Calculated properties

Task: estimate the harmonic transition-state theory on rev-vdW-DF2 result for the reaction Ru(dmbd)(CO)* → Ru(CO)* + dmbd* on Ru(10-11) (dmbd: 2,3-dimethylbutadiene) (remark: this method missed its lab check on barriers; close to its periodic image, so may depend on the cell's size; a much lower path may exist; no saddle, and the path may rise further).
Answer: log10 of the forward rate constant in s⁻¹ (200 °C) 1.9, log10 of the forward rate constant in s⁻¹ (300 °C) 3.9, log10 of the forward rate constant in s⁻¹ (400 °C) 5.2 and log10 of the backward rate constant in s⁻¹ (300 °C, per site at unit coverages) 3.1